r2SCAN run on Au2Mg in I4/mmm (remark: doubtful) finished: lattice constant c = 8.909 Å
PBE run on AgP2BiS6, Pb-on-P substitution (site 1 of 2) in a sheet, sublattice concentration 1/6 (remark: doubtful) finished: net spin moment of the cell = 0.496 μB, largest spin moment on one atom = 0.036 μB
r2SCAN run on Ta3VZr4C4N4 in P3m1, Mo-on-Ta substitution, sublattice concentration 1/6 finished: density of states within about 0.4 eV of the Fermi level = 0.558 states/eV per atom
r²SCAN+D3(BJ) run on W2S2SeTe in P3m1, Nb substituting for W (next to 3 S and 3 Te), 1 in 8 finished: substitution energy = -1.08 eV